Computed values

Hf2Ni3Cu3 (R32)
functional: LDA
remark: doubtful: it includes the strain energy of another functional's geometry
ΔHf: -0.35 eV atom⁻¹

CaN6 (Fddd), -3.6% biaxial strain in the (100) plane, other dimensions held
functional: LMBJ
theoretical bandgap: 4.63 eV

NiAs-type magnesium telluride (P63/mmc), +3% biaxial strain in the (0001) plane
functional: LDA
hole eff. mass (directional harmonic avg.): 0.236 m_e
E(ε) − E(0): 14.68 meV/atom
⟨σ∥⟩ (tension positive): 2.945 GPa

GeH2Br2 (C2/c)
functional: evGW0@r²SCAN
theoretical bandgap: 7.26 eV

CaAg2AlSe4 (I222)
functional: optB86b-vdW
average DOS within approximately ±0.2 eV of the Fermi level: 0.309 states/eV per atom

Si3GeSn2 (P3m1), -1% biaxial strain in the (0001) plane
functional: PET-OMat-S (machine-learned potential)
average volume per atom: 25.4 A^3/atom

vanadium(V) sulfide (P21/m), +1% uniaxial strain along [010]
functional: r²SCAN+D3(BJ)
unit cell dimension a: 7.474 Å
length of lattice vector b: 4.511 Å
c: 8.332 Å
ρ: 3.101 g/cc
average nearest-neighbor distance: 2.156 Å
shortest V–neighbor distance in the first coordination shell: 2.027 Å
experiment: unstrained V2S5 (phase not stated): density 3 g/cm³ (288 to 298 K)

Pb2CdSnTe4 (Imma), Imma order with 62% unlike pairs
functional: r²SCAN
ρ: 7.386 g/cc
average nearest-neighbor distance: 3.145 Å
unit cell dimension a: 9.031 Å
length of lattice vector b: 12.76 Å
c: 9.020 Å

LaB6 (P4/mmm), on the lattice of PuB6
functional: TASK
average DOS within approximately ±0.4 eV of the Fermi level: 0.115 states/eV per atom

Mg3BN3 (P4/mmm), -1% biaxial strain in the (001) plane
functional: HSE12s
theoretical smallest valence-to-conduction band gap at the same k-point: 1.729 eV
median optical transition energy E_med: 9.393 eV

MnIr8 (I4/mmm)
functional: HSE
theoretical bandgap: 0.00 eV

HfMoS2Te2 (P-6m2)
functional: rev-vdW-DF2
ΔHf: -0.68 eV atom⁻¹